Sn4NiCo in R-3m by HSE06 hybrid DFT -> V/N 19.4 Å^3/atom
InK2TlCl4 in P2/m by DFT-LDA -> softest optical mode frequency at q = 0 (negative if unstable) 31.33 cm⁻¹
ZnCd2Mg2Te5 in I-4m2 by r2SCAN meta-GGA -> V/N 33.3 Å^3/atom
Tl2HSeBr in P2_1/m, +2.4% (001) biaxial strain, out-of-plane dimension fixed by HSE06 hybrid DFT -> theoretical Eg 2.26 eV